Simulation summary

We ran r²SCAN on PmBiPa2O8 (space group Pmmm) and found that its volume is 14 Å³/atom.
We ran r²SCAN on CaMg2Pd9 (space group P4/mmm) and found that its volume is 16 Å³/atom.
We ran r²SCAN on Ca2Au4Ga3Al (space group P-4m2) and found that its volume is 20 Å³/atom.
When Cs2NaYbCl6 (space group Fm-3m) is calculated with r2SCAN+rVV10, the volume is 30 Å³/atom.